Calculated properties

RbBiO2 (C2/c) by DFT (r2SCAN) => density ρ 6.29 g cm⁻³
trirutile Ta2NiO6 by r2SCAN with the gap of HSE06, with independent particles => film extinction coefficient at 365 nm 0.00, n_film(365 nm) 2.34
GaTi2Ge3 (Amm2, orthorhombic) by isotropic Eliashberg theory in r2SCAN => isotropic Eliashberg Tc (r2SCAN) 0.0 K
Al2CuAgTe4 (I-4, tetragonal) by hybrid DFT (HSE06) => calculated direct band gap 2.10 eV, calculated Eg (with SOC) 1.90 eV, density ρ 5.23 g cm⁻³, formation energy ΔEcp relative to the most competing phases 6 meV/atom
Ir6Sc2B (Fm-3m, cubic) by r2SCAN, intrinsic part, bands filled at 300 K => r²SCAN intrinsic SHC for a spin current polarized along its flow direction 0 ħ/e S/cm, spin-Hall conductivity (SHC) at the r²SCAN level -54 ħ/e S/cm
In2Si2O7 (C2/m) by DFT (r2SCAN) => static εr 8.7
ZnTe (F-43m) by LAK => density ρ 5.32 g cm⁻³; vs expt.: density = 5.7 g/cm³ (300 K)
ZnMg2N2 (I4/mmm, tetragonal) by Boltzmann equation in the hybrid HSE06 => proportion of lattice thermal conductivity due to interband phonon tunnelling at room temperature (Boltzmann transport, HSE06) 1.72 %, ratio of maximum to minimum directional lattice thermal conductivity at room temperature from the Boltzmann transport equation with HSE06 1.25, κL along the lowest-κ direction at room temperature (HSE06, BTE) 15.20 W/mK, average phonon linewidth-to-frequency ratio at room temperature from the Boltzmann transport equation with HSE06 1.68 %, HSE06 lattice thermal conductivity κ_lat at room temperature, averaged over x, y and z 16.5 W/mK
Cu3Th (Cmcm, orthorhombic) by DFT (r2SCAN) => formation energy -0.15 eV atom⁻¹
ordered Hf0.5Zr0.5C (P4/mmm, tetragonal) by r2SCAN+rVV10 => modulus of rigidity (G) 186 GPa, elastic modulus (E) 445 GPa
HgZr3 (221) surface (Pm-3n, cubic) by DFT (r2SCAN) => E_vac − EF 3.60 eV
SnSrGeO5 (C2/c, monoclinic) by DFT (r2SCAN) => density ρ 5.49 g cm⁻³, formation energy ΔEcp relative to the most competing phases -21 meV/atom, cohesive energy 5.15 eV atom⁻¹
Pb2SnO4 (Pbam) by r2SCAN+rVV10 => density ρ 8.27 g cm⁻³, cohesive energy 4.59 eV atom⁻¹
BaSb3 (C2/m, monoclinic) by optB86b-vdW => density ρ 6.09 g cm⁻³, formation energy ΔEcp relative to the most competing phases -2 meV/atom, DOS at the Fermi level 0.19 per eV per atom
GaNdSrO4 (110) surface (I4mm, tetragonal) by r2SCAN+rVV10 (remark: 4f levels left out) => VBM depth below vacuum 6.08 eV
CdZnSb2 (P212121), (111) surface by r2SCAN+rVV10 => surface formation energy 0.52 J m-2